ferroelectric NaNO2(100) surface, 5.3 Å thick layer; DFT-PBEsol; ionization energy: 5.31 eV
SnPb3Te4 in Pm-3m; DFT-PBE; θD from the mean sound velocity: 183.5 K
cubic ordered Ta0.5Nb0.5 in Pm-3m, No. 221; DFT-PBE; bulk modulus K: 183 GPa
rhombohedral Ca2PI(11-20) surface in R-3m, No. 166, 12.9 Å thick layer; DFT-PBE; electron affinity (EA): 2.38 eV
trigonal PdPtTe2(11-20) surface in P-3m1, No. 164, 10.5 Å thick layer; DFT-PBEsol; workfunction: 4.66 eV
zinc-blende GaN(110) surface in F-43m, No. 216, 6.4 Å thick layer; DFT-PBEsol; surface formation energy: 1.92 J m⁻²
Cu2O in Pn-3m, (111) surface, 7.5 Å film; SevenNet-0 (machine-learned potential); surface formation energy: 0.71 J m⁻²
trigonal Bi5SbSe3Te3 in P3m1, No. 156; DFT (LDA); ΔEf: -0.23 eV per atom
HfZrSnS6, ultrathin sheet; PET-MAD-S 1.6+D3(BJ) (machine-learned potential); mean in-plane stiffness (2D Young's modulus): 68.44 N/m
SnGe3 in P-3m1, (10-10) surface, 3.6 Å film, hydrogen-capped; DFT (LDA); ionization energy: 4.54 eV
rhombohedral ordered Sn0.375Si0.625 in R3m, No. 160, neutral vacant Si site (site 3 of 5), in the silicon-rich limit, using a cell of 32 atoms; DFT-PBE; formation energy E_f: 1.74 eV
hexagonal Hf2S in P6_3/mmc, No. 194; DFT-PBE; V/N: 19.5 Å³ per atom
TaNb3P4 in Cm; DFT-PBEsol; V/N: 15.5 Å³ per atom
pyrite-type OsS2(001) surface in Pa-3, No. 205, 8.4 Å thick layer; DFT-PBEsol; ionization energy: 4.88 eV
Zr2TaAu in Ama2; PET-MAD-S 1.6 (machine-learned potential); V/N: 19.7 Å³ per atom
NaCl-type HfC, Zr at the Hf position, site fraction 1/16; SCAN (remark: doubtful); electronic density of states near the Fermi level (within about 0.4 eV): 0.125 states/eV per atom